Within r²SCAN-L, platinum replacing gold (Pt_Au) (site 4 of 4) in Ca2Au8Sn (P-1, No. 2) (1/24 substitution) is found to have a mean density of states in a window of roughly ±0.4 eV centred on E_F of 0.345 states/eV per atom.

BaSrIrBiO6 (P1, No. 1) was studied in hybrid DFT (HSE06) (remark: doubtful), where its mixing energy relative to Ba2IrBiO6 and Sr2IrBiO6 in the P-1 structure equals 9.216 meV atom⁻¹.

Within hybrid DFT (HSE06), nickel replacing silver (Ni_Ag) (site 3 of 5) in Ag5In3 (P3m1, No. 156) (1/20 substitution) is found to have an energy of substitution of 1.23 eV.

Within DFT-LDA, the (11-20) surface of BaCaAs2 (P-6m2) (9.5 Å film) is found to have a vacuum work function of 2.84 eV.

Within DFT (PBEsol), ZrPdAg (P63/mmc) is found to have a mean density of states in a window of roughly ±0.2 eV centred on E_F of 0.672 states/eV per atom.

Within hybrid DFT (HSE06), the (010) surface of In5PAsSb3 (Imm2, No. 44) (film 4.5 angstroms in thickness) is found to have a calculated band-gap energy of 1.41 eV.

The (001) surface of Zr2O (P42/mnm, No. 136) (film 8.1 angstroms in thickness) was studied in hybrid DFT (HSE06) (remark: doubtful: it includes the strain energy of another functional's geometry), where its surface formation energy equals 1.88 J/m2.

Within hybrid DFT (HSE06), a neutral Pt-on-La antisite (next to 2 Pt, 1 S and 3 Se) in La6PtSe3S2 (P-1) (36-atom cell) is found to have a mean density of states in a window of roughly ±0.4 eV centred on E_F of 0.414 states/eV per atom.

Within hybrid DFT (HSE06), cubic spinel cadmium indium oxide is found to have an enthalpy of formation of -1.50 eV per atom.

The (110) surface of Hf3SiN (Cmcm, No. 63) (film 12.9 angstroms in thickness) was studied in v2-sregTM, where its calculated band-gap energy equals 0.00 eV.

Within hybrid DFT (HSE06), a neutral iridium-on-tin antisite (Ir_Sn) in BaIr2GaSn (P4/nmm, No. 129) (relative to the pure elements, supercell of 30 atoms) (remark: doubtful: it includes the strain energy of another functional's geometry) is found to have a defect formation energy of 1.94 eV.

Within DFT (PBEsol), Sr2TiTaO6 (Fm-3m, No. 225) is found to have a mean density of states in a window of roughly ±0.4 eV centred on E_F of 0.211 states/eV per atom.

Within hybrid DFT (HSE06), a neutral chromium monovacancy (V_Cr) in Mo4Cr3 (P6/mmm, No. 191) (28 atoms per supercell) is found to have a mean density of states in a window of roughly ±0.4 eV centred on E_F of 0.627 states/eV per atom.

Within hybrid DFT (HSE06), AlB2NSb2 (Cm, No. 8) (remark: doubtful: the average over energy may be far from the value at the Fermi level itself, and can even change the other way) is found to have a mean density of states in a window of roughly ±0.4 eV centred on E_F of 0.037 states/eV per atom.

Within hybrid DFT (HSE06), Ag8Ga2Sb (C2/m, No. 12) is found to have a volume of 18.1 Å^3/atom.

Silver replacing copper (Ag_Cu) in Ni3Cu (P4/mmm, No. 123) (1/8 substitution) was studied in OFR2, where its mean density of states in a window of roughly ±0.4 eV centred on E_F equals 1.159 states/eV per atom, its degree of spin polarisation around E_F equals -59.42 %, its total spin moment per cell equals 13.68 μB and its largest atomic spin magnetic moment equals 0.652 μB.

Bismuth replacing selenium (Bi_Se) (site 1 of 2) in epsilon-indium(II) selenide (P-6m2, No. 187) (1/16 substitution) was studied in PBEsol+D3 (remark: doubtful), where its total spin moment per cell equals 0.279 μB and its largest atomic spin magnetic moment equals 0.035 μB.

Within TM, indium replacing aluminum (In_Al) in L12 titanium trialuminide (1/24 substitution) is found to have a mean density of states in a window of roughly ±0.4 eV centred on E_F of 0.555 states/eV per atom.

Within GW (G₀W₀@r²SCAN), nickel replacing titanium (Ni_Ti) in cubic strontium titanium oxide (Pm-3m, No. 221) (7.14% Ni substitution) is found to have a calculated largest energy gap near the Fermi level of 2.741 eV and a calculated electronic gap between occupied and empty levels of 2.741 eV. Experimentally, undoped SrTiO3 (Pm-3m) has a band gap of 3.2 eV (bulk).

Within HISS, the (10-10) surface of cadmium carbodiimide (R-3m, No. 166) (film 5.1 angstroms in thickness) is found to have an IP of 4.83 eV.

Within HSE03, the (10-10) surface of Ta2Fe3Co (P63/mmc, No. 194) (film 8.1 angstroms in thickness) is found to have a vacuum work function of 4.35 eV.

Within WC, Heusler Co2MnGa is found to have a mean density of states in a window of roughly ±0.2 eV centred on E_F of 0.549 states/eV per atom, a ⟨v_F⟩ of 1.914 10⁵ m/s, a degree of spin polarisation around E_F of 77.23 % and a largest atomic spin magnetic moment of 2.558 μB. When Co2MnGa (Fm-3m) is measured, the ordered moment is 3 μB (L21, for Mn).

Vanadium replacing aluminum in double perovskite strontium aluminum tantalate (Fm-3m, No. 225) (1/4 substitution) was studied in LDA+U, where its total spin moment per cell equals 2 μB and its largest atomic spin magnetic moment equals 1.746 μB.

HgZn2Te3 (I-4m2, No. 119) was studied in GLLB-SC, where its effective mass of electrons equals 0.05 m₀.